{"formula": "pristine NiAl(110)", "case": "C atom (bonded to 3 H and C; 4.0 Å above the adsorbate-free surface's top heavy atom) of intact adsorbed iPrOH, at a coverage of 1.08/nm²", "xc": "PBEsol ΔSCF on r2SCAN+rVV10 geometries", "remark": "not checked against measurements; the hole is probably overscreened in this small cell; a charge-transfer final state, so the main line may lie higher", "core-level C 1s binding-energy shift (relative to C bonded to 3 H and C in gaseous iPrOH, after adding the adsorbate-free surface's work function) [eV]": 0.16}
{"formula": "CO2 adsorbed on Ru(0001) precovered with 5.9 CO per nm²", "case": "1.02 nm² cell", "xc": "rev-vdW-DF2", "shortest bond from adsorbate O to surface Ru [Å]": 2.15, "shortest bond from adsorbate C to surface Ru [Å]": 2.06, "O-C bond length within the adsorbate [Å]": 1.29}
{"formula": "SiCl3OC(CH3)(CHC(CH3)(O)) on CoSi2(110) terminated by both Co and Si", "xc": "RPBE//rev-vdW-DF2", "remark": "the same calculation in rev-vdW-DF2 missed its lab check; a lower, chelated state may have been missed", "adsorption energy (negative if bound) [eV]": 0.14, "formation energy (against CH4(g), H2O(g), SiH4(g), HCl(g) and H2(g)) [eV]": 4.19}
{"formula": "NO adsorbed on the Ir(111)(2×2)-O surface with O in fcc hollows at 1/4 ML", "case": "adsorbed as the whole molecule, 0.98 per square nanometre", "xc": "rev-vdW-DF2", "shortest bond from adsorbate N to surface Ir [Å]": 1.77}
{"formula": "hydroxylated hexagonal La2O3(0001), with 10.0 OH per nm²", "case": "O atom (in CH3O3S; bonded to S, and to 2 La of the surface; accepting an H bond from O) of the adsorbed product of the step OH* + MeSO3H → O3SMe* + H2O, coverage 0.83 per nm²", "xc": "r2SCAN ΔSCF on r2SCAN+rVV10 geometries", "remark": "its lab check passed, but had no case like this; one of several forms of this termination; the surface is metastable, as it has a lower form; the product may have lower forms; a little less sure, as it converged slowly", "core-level O 1s binding energy (from the vacuum level of the adsorbate-free surface, calibrated to one measured line) [eV]": 536.13}
{"formula": "gaseous GaMe2(PH3)⁻", "case": "anion of: dimethyl(phosphine)gallium", "xc": "ωB97M-V//ωB97X-D3(BJ)", "ground-state spin multiplicity": 1}
{"formula": "gas-phase reaction BH2I → BH + HI", "xc": "ωB97M-V//PBE0-D3(BJ)", "remark": "not checked against measurements; the saddle lies below the separated products", "activation enthalpy at 298 K (one step) [kJ/mol]": 402.6, "Gibbs energy of activation at 298 K and 1 bar (one step) [kJ/mol]": 394, "Gibbs energy of activation at 500 K and 1 bar (one step) [kJ/mol]": 388, "Gibbs energy of activation at 700 K and 1 bar (one step) [kJ/mol]": 382}
{"formula": "gas-phase reaction [AlEt3]2 → 2 AlEt3", "xc": "CCSD(T)//PBE0-D3(BJ)", "dissociation enthalpy at 298 K [kJ/mol]": 91.9}